Computed values

Crystal & Symmetry & System & Method & Result & experiment \\
\hline
rock salt NZr & Fm$\bar{3}$m & - & DFT (PBEsol) & electronic DOS in a window of about ±0.2 eV centered on the Fermi energy 0.326 states/eV per atom; Fermi-surface average of v$_{F}$ 10.38 10⁵ m/s; G$_{VRH}$ 162.4 GPa; VRH-averaged elastic modulus E 406.0 GPa; C$_{11}$ 590.1 GPa; C$_{12}$ 110.7 GPa & shear modulus 153 GPa (rock salt, average shear modulus), Young's modulus 510 GPa (fcc), C11 471 GPa (rock salt), C12 88 GPa (rock salt) \\
SnWS2Se2 & P-6m2 & - & PBE+D3(BJ) & electronic DOS in a window of about ±0.2 eV centered on the Fermi energy 0.295 states/eV per atom; unscreened plasma energy averaged over polarisation directions 4.197 eV; in-plane Drude plasma frequency 5.138 eV; Drude ħω_p (c-axis component) 0.224 eV; direction-averaged ρλ 20.03 10⁻¹⁶ Ω m²; ρλ figure of merit for basal-plane transport 13.37 10⁻¹⁶ Ω m² & - \\
tetragonal Nb$_{2}$Se$_{5}$ & I4/mmm & at 7.5 GPa & DFT-LDA & electronic DOS in a window of about ±0.2 eV centered on the Fermi energy 0.688 states/eV per atom & - \\
orthorhombic B$_{2}$ScTa & Pmn2$_{1}$ & under uniaxial strain of +0.75% in the [010] direction & DFT-LDA & electronic DOS in a window of about ±0.2 eV centered on the Fermi energy 0.524 states/eV per atom & - \\
VSn2S3Se3 & P3m1 & - & r2SCAN meta-GGA & electronic DOS in a window of about ±0.2 eV centered on the Fermi energy 0.254 states/eV per atom; spin polarisation in the vicinity of the Fermi level 77.98 %; highest spin magnetic moment among all atomic sites 1.452 μB & - \\
hexagonal NW & P6$_{3}$mc & - & r2SCAN+rVV10 & electronic DOS in a window of about ±0.2 eV centered on the Fermi energy 0.648 states/eV per atom; Fermi-surface average of v$_{F}$ 4.135 10⁵ m/s & - \\
S$_{3}$SeSnTa & - & 2D sheet, strained +4% along both in-plane axes & DFT (PBEsol) & electronic DOS in a window of about ±0.2 eV centered on the Fermi energy 0.332 states/eV per atom; strain energy E$_{s}$ 26.00 meV per atom; average in-plane stress (tensile positive) 2.615 N/m & - \\
HfMoSTe3 & P3m1 & - & DFT (PBE) & electronic DOS in a window of about ±0.2 eV centered on the Fermi energy 0.332 states/eV per atom & - \\
TiNb2Mo5 & Cm & -1.6% biaxial strain in the (001) plane & r2SCAN meta-GGA & electronic DOS in a window of about ±0.2 eV centered on the Fermi energy 0.632 states/eV per atom; strain energy E$_{s}$ 10.36 meV per atom; average in-plane normal stress (+ tensile, − compressive) -6.028 GPa & - \\
fluorite-type IrO$_{2}$ & - & - & DFT-LDA & electronic DOS in a window of about ±0.2 eV centered on the Fermi energy 0.471 states/eV per atom; Fermi-surface average of v$_{F}$ 4.571 10⁵ m/s & - \\
tetragonal CuO$_{4}$PbSr & I4mm & - & DFT (PBE) & electronic DOS in a window of about ±0.2 eV centered on the Fermi energy 0.317 states/eV per atom & - \\
Al2B2N3Sb & P3m1 & - & LAK & electronic DOS in a window of about ±0.2 eV centered on the Fermi energy 0.182 states/eV per atom & - \\